Computed values

Crystal & Space group & System & Method & Remark & ¹⁷⁷Hf isotropic hyperfine parameter a_iso [MHz] & Axial part (A∥ − A_iso)/2 of the ¹⁷⁷Hf hyperfine tensor [MHz] \\
\hline
monoclinic HfO2 & P21/c & F on O's site next to Sc on Hf's site, charge -1, spin 1/2, on the O site with 3 Hf at a mean 2.08 Å, about C1 symmetry, nucleus: Hf with 6 O at 2.07 to 2.28 Å and 1 F at 2.19 Å, with the most spin & r2SCAN on HSE06 geometries & hardly checked against measurements for such a metal; the orbital term is left out, and may be large; the isotropic part lacks core polarization & -16.0 & 5.33 \\